| crystal | symmetry | theory | ΔH_mix relative to Sr3Lu2O5Te (P4/mmm) and Ba3Lu2O5Te (P4/mmm) [meV/atom] |
|---|---|---|---|
| Lu4SrBa5O10Te2 | I4mm | HSE06 hybrid DFT | -7.880 |